tetragonal CsO2 [I4/mmm] by rSCAN (remark: doubtful) -> electronic density of states near the Fermi level (within about 0.4 eV) 1.334 states/eV per atom
Al2 Ta1 Ti1 [P2/m], point defect Cd_Al (next to 6 Al, 2 Ta and 4 Ti), 1 in every 18 substituted by DFT (PBE) -> electronic density of states near the Fermi level (within about 0.4 eV) 0.892 states/eV per atom
B2 C1 Lu1 Ni2 [I4/mmm], point defect Ag_Ni, 1 in every 10 substituted by DFT (PBE) -> electronic density of states near the Fermi level (within about 0.4 eV) 0.433 states/eV per atom
Nb1 Si2 [P3112], point defect Zr_Nb, 1 in every 9 substituted by DFT (PBEsol) -> electronic density of states near the Fermi level (within about 0.4 eV) 0.305 states/eV per atom
Al4 Ba1 [I4/mmm], point defect Al_i⁰, 25-atom supercell by DFT (PBEsol) -> electronic density of states near the Fermi level (within about 0.4 eV) 0.360 states/eV per atom
Mo1 Ta1 [R-3m], point defect Mo_Ta⁰ (next to 2 Mo and 6 Ta), 32-atom supercell by r2SCAN meta-GGA -> electronic density of states near the Fermi level (within about 0.4 eV) 0.714 states/eV per atom
silver subfluoride (Ag2F) by rev-vdW-DF2 -> electronic density of states near the Fermi level (within about 0.4 eV) 0.125 states/eV per atom
MoNbTe4 [P-6m2] by rev-vdW-DF2 -> electronic density of states near the Fermi level (within about 0.4 eV) 0.463 states/eV per atom
Ge1 Pd3 Pt1 Si3 [Pm] by DFT-LDA -> electronic density of states near the Fermi level (within about 0.4 eV) 0.264 states/eV per atom
Ag4 Al1 Cu1 [Pm] by DFT (PBE) -> electronic density of states near the Fermi level (within about 0.4 eV) 0.303 states/eV per atom, mixing enthalpy with respect to P2/m Cu5Al and P2/m Ag5Al 51.35 meV/atom
Mo1 Ru6 W1 [P-6m2], point defect Mo_Ru⁰ (site 2 of 2), 24-atom supercell by DFT (PBEsol) -> electronic density of states near the Fermi level (within about 0.4 eV) 0.918 states/eV per atom
HfTiB4 [P6/mmm], Nb substituting for Ti, 1 in 4 by r2SCAN meta-GGA -> electronic density of states near the Fermi level (within about 0.4 eV) 0.155 states/eV per atom